Q: What does r2SCAN give for an isolated sheet of ordered Hf<sub>0.5</sub>Zr<sub>0.5</sub>Se<sub>2</sub> (under an in-plane biaxial strain of +1%)?
A: The ionization energy is 6.03 eV.

Q: What does AM05 give for an isolated sheet of InSe (indium monoselenide) (under an in-plane biaxial strain of -0.5%)?
A: The ionization energy is 5.90 eV.